Compound & System & Functional & Remark & Thermodynamically stable charge state with E$_{F}$ at the valence band maximum of amorphous InGaZnO$_{4}$ [e] & Thermodynamically stable charge state for E$_{F}$ at the a-InGaZnO$_{4}$ CBM [e] \\
\hline
oxygen interstitial close to the amorphous SiO$_{2}$/amorphous InGaZnO$_{4}$ interface & 3.2 Å into the amorphous InGaZnO4 from interface 2, bonded to 2 In + 1 O at charge +1, bonded to 3 In + 1 Zn at charge -2 & TASK & one site in one model; shallow levels aren't counted; includes a wider rearrangement of the stack & 1 & -2 \\
defect complex of an oxygen vacancy and an added sulfur atom near the a-Al$_{2}$O$_{3}$/a-InGaZnO$_{4}$ heterointerface & 5.1 Å into the amorphous Al2O3 from interface 1 & HISS & one site in one model; shallow levels aren't counted; includes a wider rearrangement of the stack & 4 & 0.00 \\
oxygen interstitial close to the amorphous HfO$_{2}$/amorphous InGaZnO$_{4}$ interface & 3.9 Å into the amorphous HfO2 from interface 1, bonded to 3 Hf + 1 O at charge +2, bonded to 3 Hf at charge -2 & hybrid DFT (HSE06) & one site in one model; shallow levels aren't counted; includes a wider rearrangement of the stack; the defect moves or rebonds away from this site; its depth differs with its charge & 2 & -2 \\